Simulation summary

transition-state theory on optB88-vdW//r2SCAN+rVV10 gives benzenethiol adsorbed on OH-terminated amorphous HfO$_{2}$ (6.7 OH nm⁻²) (simulation cell cross-section 1.19 nm²) (remark: not checked against measurements; one patch of a glass that a learned potential made) an Arrhenius activation energy for molecular desorption (250 °C) of 1.00 eV, a decadic logarithm of the molecular desorption rate constant in s⁻¹ at 150 °C of 5.6, a decadic logarithm of the molecular desorption rate constant in s⁻¹ at 250 °C of 7.9, a decadic logarithm of the molecular desorption rate constant in s⁻¹ at 350 °C of 9.5 and a decadic logarithm of the molecular desorption rate constant in s⁻¹ at 450 °C of 10.6.

r²SCAN gives Al on Ga's site next to interstitial O in InGaZnO4 [P2/m] (Ga and Zn ordered in rows, charge +1, C1 but nearly Cs symmetry, local vibrational mode: the highest of 3, mainly a stretch of O-O) (remark: its lab check passed, but had no case like this; a nearby empty level may soften the modes too much) a harmonic wavenumber shift Δν on substituting ¹⁸O for ¹⁶O at the defect's oxygen site of -29.8 cm⁻¹ and a harmonic ¹⁶O → ¹⁸O isotope shift for an O atom 1.34 Å from the defect O atom of -30.1 cm⁻¹.